First-principles data

## Au1 Bi1 O6 Sc2 in #74
r²SCAN+rVV10 results
net magnetic moment μ: 0.00 Bohr magnetons per atom

## P2 Si3 Zn1 in #82
LAK results
calculated electronic band gap: 1.50 eV

## FeCoAl2 in P4/mmm, (102) surface
r2SCAN meta-GGA results
surface energy per unit area: 2.17 J/m²

## Al2 P8 Si3 Zn3 in #217
LAK results
net magnetic moment μ: 0.00 Bohr magnetons per atom

## LuFeGe2 in Cmcm
DFT (PBEsol) results
crystal density: 9.23 g cm⁻³
D(EF): 0.61 per eV per atom

## silver(I) iodide in #113
HSE06 hybrid DFT results
calculated electronic band gap: 2.21 eV
experiment: AgI (phase not stated): band gap 2.9 eV (approximate)

## Ni1 Si1 Y1 in #187
the RPA on formation and cohesion (on r²SCAN's orbitals) results
RPA formation energy: -0.78 eV per atom
RPA atomization energy per atom: 5.11 eV per atom

## O5 Sr1 Y2 Zn1 in #11
r²SCAN+rVV10 results
formation energy per atom: -3.20 eV per atom

## HfCo2Be in Fm-3m, (210) surface
r2SCAN meta-GGA results
WF: 3.95 eV

## Al3 C1 Cr3 in #227
DFT (PBEsol) results
shear modulus μ: 121 GPa
elastic modulus (E): 300 GPa

## Cu1 P1 Sn1 in #62
r²SCAN+rVV10 results
mean atomic volume: 20.2 A^3/atom

## Mn2CrO6 in P42/mnm, (100) surface
r2SCAN meta-GGA results
surface energy per unit area: 1.41 J/m²

## pyrite cobalt disulfide, j: 0.44, double counting: fixed, bands: r2scan, kelvin: 600
r²SCAN+DMFT at 600 K with J = 0.44 eV and a fixed double counting, paramagnetic results
gap in the paramagnetic DMFT spectral function: 0.0 eV
largest long-time local moment (z component, paramagnetic DMFT): 0.55 Bohr magnetons
largest single-axis instantaneous local moment from dynamical mean-field theory: 1.34 Bohr magnetons
experiment: CoS2 (Pa-3): band gap 0 eV (a metal, no gap)

## Ag4 Ba1 Bi4 Sr3 (10-1) in #10
r²SCAN+rVV10 results
surface energy per unit area: 0.74 J/m²

## Zn8W3O14 in P1
the learned potential PET-MAD, at its own relaxed structure and not DFT's results
V0 (MLIP-relaxed structure): 11.78 A^3/atom
E_f (MLIP energies, MLIP-relaxed geometries): -1.752 eV per atom
ML-potential decomposition energy (negative if stable, all structures relaxed with the same potential): 78 meV/atom

## Mg2Cd3S5 in Imm2
r²SCAN+rVV10 results
mean atomic volume: 24.0 A^3/atom

## SrTaSO7 in P-1
r2SCAN meta-GGA results
crystal density: 4.82 g cm⁻³
energy above the convex hull of competing phases: 81 meV/atom
E_coh: 5.72 eV per atom

## Ag3 Ga1 I6 in #5
HSE06 hybrid DFT results
calculated minimum direct band gap: 2.53 eV

## InMoN2 in C2/m
r2SCAN meta-GGA results
mean atomic volume: 15.9 A^3/atom

## Co1 Mn1 N2 Sr1 in #9
r2SCAN meta-GGA results
calculated minimum direct band gap: 0.33 eV

## CaY2Po4 in P2/c
HSE06 hybrid DFT results
calculated minimum direct band gap: 1.20 eV

## Ta8Fe16Zn3Ge5 in P4/mmm, double counting: fixed, bands: pbesol, kelvin: 600
PBEsol+DMFT at 600 K with a fixed double counting results
DMFT magnetic-ion character of the band-edge states (lesser of the two edge values, 0 if there is no gap or a broad band defines it): 0.00 %

## Cs2 Fe2 Hf1 O11 P2 in #155
r²SCAN+U results
site magnetic moment (max.): 3.64 Bohr magnetons
magnetization: 0.00 T
magnetic energy difference ΔE = E_other − EFM (lowest-energy other order): -314 meV per magnetic atom

## Co2 Fe1 Pd2 in #139
r2SCAN meta-GGA results
shear modulus μ: 82 GPa
elastic modulus (E): 215 GPa

## Co1 Pd3 S4 in #84, double counting: fixed, bands: pbesol, kelvin: 600
PBEsol+DMFT at 600 K with a fixed double counting results
DMFT magnetic-ion character of the band-edge states (lesser of the two edge values, 0 if there is no gap or a broad band defines it): 27 %

## Fe2 K1 Sb2 in #65, double counting: fixed, bands: r2scan, kelvin: 600
r²SCAN+DMFT at 600 K with a fixed double counting, paramagnetic results
gap in the paramagnetic DMFT spectral function: 0.0 eV
largest long-time local moment (z component, paramagnetic DMFT): 1.85 Bohr magnetons
largest single-axis instantaneous local moment from dynamical mean-field theory: 2.42 Bohr magnetons

## Ca1 Ge2 Mg1 in #14
r2SCAN meta-GGA results
crystal density: 3.92 g cm⁻³
energy above the convex hull of competing phases: 143 meV/atom
E_coh: 3.28 eV per atom
D(EF): 0.03 per eV per atom

## Cs1 Ge1 Pt1 in #64
HSE06 hybrid DFT results
calculated electronic band gap: 0.00 eV

## Sc2CHF in #166
r²SCAN+rVV10 results
shear modulus μ: 47 GPa
elastic modulus (E): 117 GPa

## Pd2Au2MoTe5 in P-3
r²SCAN+rVV10 results
formation energy per atom: -0.20 eV per atom

## Fe1 Sc1 in #26
r2SCAN meta-GGA results
crystal density: 4.88 g cm⁻³
energy above the convex hull of competing phases: 38 meV/atom
E_coh: 4.43 eV per atom
D(EF): 0.63 per eV per atom

## Cl2 Fe2 O7 P2 in #147
r2SCAN meta-GGA results
crystal density: 2.05 g cm⁻³
energy above the convex hull of competing phases: 29 meV/atom
E_coh: 4.87 eV per atom